Calculated properties

Q: What does DFT-PBEsol give for the Fe-Co-Pd compound Fe₅Co₄Pd (space group P4/m, tetragonal) (uniaxially strained by -1.6% along [110]) (remark: doubtful)?
A: The strain energy per atom is -1.431 meV/atom.

Q: What does DFT-PBEsol give for MgGeO₃ (space group C2/m, monoclinic) (+2% (001) biaxial strain) (remark: doubtful)?
A: The strain energy per atom is 6.694 meV/atom.

Task: estimate the PET-MAD-S 1.6 (machine-learned potential) result for GeSi₁₁ (space group Cm, monoclinic) (+2.4% (001) biaxial strain).
Answer: strain energy per atom 11.82 meV/atom and average of the two in-plane principal stresses (tension taken as positive) 3.788 GPa

Q: What does DFT-PBEsol give for the barium zirconium titanium oxide Ba₂ZrTiO₆ (space group Amm2, orthorhombic) (-1.5% (001) biaxial strain)?
A: The strain energy per atom is 6.260 meV/atom and the average of the two in-plane principal stresses (tension taken as positive) is -4.966 GPa.

Q: What does DFT-PBE give for YSc6InN8 (space group Pmm2) (-0.75% biaxial strain in the (001) plane)?
A: The strain energy per atom is 1.953 meV/atom and the average of the two in-plane principal stresses (tension taken as positive) is -3.236 GPa.

Task: estimate the DFT-PBEsol result for MgCd4Se5 (space group I-4m2) (+2% uniaxial strain along [110]).
Answer: strain energy per atom 0.839 meV/atom and uniaxial stress (tension positive) 0.534 GPa

Task: estimate the DFT-r2SCAN result for orthorhombic Ag₂Se (-1.5% (001) biaxial strain).
Answer: strain energy per atom 1.439 meV/atom and average of the two in-plane principal stresses (tension taken as positive) -0.762 GPa

Task: estimate the RPBE result for an atomically thin sheet of molybdenum selenide MoSe₂ (+1% in-plane biaxial strain).
Answer: strain energy per atom 2.480 meV/atom and average in-plane stress σ_2D (+ tensile, − compressive) 1.209 N/m

Q: What does PET-OMat-S (machine-learned potential) give for CuAu-ordered GaAlN2 (space group P-4m2) (+3% biaxial strain in the (110) plane, other dimensions held)?
A: The strain energy per atom is 24.04 meV/atom and the average of the two in-plane principal stresses (tension taken as positive) is 10.74 GPa.

Task: estimate the DFT (LDA) result for NaCl-type NaI (+2.4% (001) biaxial strain).
Answer: strain energy per atom 5.272 meV/atom and average of the two in-plane principal stresses (tension taken as positive) 1.072 GPa

Q: What does PET-OMat-S (machine-learned potential) give for the hafnium titanium carbide Hf₂TiC₃ (space group P2/m, monoclinic) (-2.4% (001) biaxial strain)?
A: The strain energy per atom is 21.73 meV/atom and the average of the two in-plane principal stresses (tension taken as positive) is -12.87 GPa.

Task: estimate the PET-MAD-S 1.6 (machine-learned potential) result for the Pt-Ni-Cu-Al compound Pt₂NiCuAl₅ (space group P3m1, trigonal) (uniaxially strained by -0.75% along [0001]).
Answer: strain energy per atom 0.304 meV/atom and uniaxial stress (tension positive) -0.761 GPa

Q: What does MACE-MPA-0 (machine-learned potential) give for CdSn4S5 (space group I4/mmm) (+0.75% biaxial strain in the (001) plane)?
A: The strain energy per atom is 0.818 meV/atom and the average of the two in-plane principal stresses (tension taken as positive) is 0.670 GPa.

Q: What does PBE+D3(BJ) give for WMoS4 (space group R3m) (+0.75% uniaxial strain along [1-100])?
A: The strain energy per atom is 0.635 meV/atom and the uniaxial stress (tension positive) is 1.670 GPa.

Task: estimate the PET-MAD-S 1.6 (machine-learned potential) result for MgHfSi2O7 (space group C2) (-2.4% biaxial strain in the (010) plane).
Answer: strain energy per atom 10.53 meV/atom and average of the two in-plane principal stresses (tension taken as positive) -6.188 GPa

Task: estimate the PET-OMat-S (machine-learned potential) result for the potassium bismuth hafnium oxide KBiHf₂O₆ (space group Pmm2, orthorhombic) (uniaxially strained by +3% along [100]).
Answer: strain energy per atom 7.989 meV/atom and uniaxial stress (tension positive) 5.795 GPa